| crystal | case | functional | remark | thermochemical threshold energy at 0 K [eV] |
|---|---|---|---|---|
| the gas-phase dissociative ionization e⁻ + InMe(OiPr) → InMe + OiPr⁺ (rearranged) + 2 e⁻ | - | PBE0-D3(BJ)//ωB97X-D3(BJ) | not checked against measurements | 7.52 |
| dissociative attachment of a free electron to SiH3(NiPr2) (gas phase, products SiH2(NiPr2)⁻ and H) | - | PBE0-D3(BJ)//ωB97X-D3(BJ) | not checked against measurements | 2.56 |
| the gas-phase dissociative electron attachment e⁻ + SiH2BrI → SiH2I⁻ + Br | - | ωB97M-V//ωB97X-D3(BJ) | not checked against measurements | 1.58 |
| the gas-phase ion-pair formation e⁻ + C5Me5H → C9H13⁺ (SMILES CC1=C(C)C(C)=C(C)[CH]1) + CH3⁻ + e⁻ | parent molecule: pentamethylcyclopentadiene | r2SCAN-D4//ωB97X-D3(BJ) | not checked against measurements; a ground state's spin is unsure | 9.54 |
| gas-phase dissociative electron attachment e⁻ + Mo(allyl)(CO) → Mo(allyl)⁻ + CO | - | B2GP-PLYP-D3(BJ)//ωB97X-D3(BJ) | not checked against measurements; a ground state's spin is unsure; spin-contaminated | 1.22 |
| electron-capture-induced dissociation of vapor-phase Ir(PF3) into PF3 and Ir⁻ | - | ωB97M-V//ωB97X-D3(BJ) | not checked against measurements | 1.01 |
| gas-phase dissociative ionization e⁻ + ZnCl(OtBu) → ZnCl⁺ + OtBu + 2 e⁻ | - | B2GP-PLYP-D3(BJ)//ωB97X-D3(BJ) | not checked against measurements | 12.62 |
| gas-phase dissociative electron attachment e⁻ + tBuCl → CH3CClCH3⁻ + CH3 | parent molecule: tert-butyl chloride | ωB97M-V//ωB97X-D3(BJ) | not checked against measurements | 3.16 |
| dissociative attachment of a free electron to SbO(OH)2 (gas phase, products Sb(OH)2⁻ and O) | - | r2SCAN-D4//ωB97X-D3(BJ) | not checked against measurements | 2.46 |
| GaO⁺ formation from gas-phase GaOI (e⁻ + GaOI → GaO⁺ + I + 2e⁻) | - | ωB97M-V//ωB97X-D3(BJ) | not checked against measurements; unsure, as CCSD(T) disagrees | 12.18 |
| the gas-phase dissociative ionization e⁻ + HfCl2(OMe)2 → HfCl2(OMe) + OCH3⁺ (rearranged) + 2 e⁻ | - | ωB97M-V//ωB97X-D3(BJ) | not checked against measurements | 12.41 |
| the gas-phase dissociative electron attachment e⁻ + Al(hfac) → Al⁻ + hfac | hfac: hexafluoroacetylacetonato | r2SCAN-D4//ωB97X-D3(BJ) | not checked against measurements | 4.60 |
| CFClBr⁺ formation from gas-phase CFCl2Br (e⁻ + CFCl2Br → CFClBr⁺ + Cl + 2e⁻) | - | PBE0-D3(BJ)//ωB97X-D3(BJ) | - | 11.21 |
| gas-phase DEA reaction OsO3 + e⁻ → OsO2 + O⁻ | - | B2GP-PLYP-D3(BJ)//ωB97X-D3(BJ) | not checked against measurements | 5.02 |
| the gas-phase dissociative electron attachment e⁻ + AlCl(OSiMe3) → AlCl⁻ + OSiMe3 | - | ωB97M-V//ωB97X-D3(BJ) | not checked against measurements | 3.46 |
| the gas-phase ion-pair formation e⁻ + Ru(allyl)Cl(CO)3 → Ru(allyl)Cl(CO)2⁻ + CO⁺ + e⁻ | - | PBE0-D3(BJ)//ωB97X-D3(BJ) | not checked against measurements | 13.59 |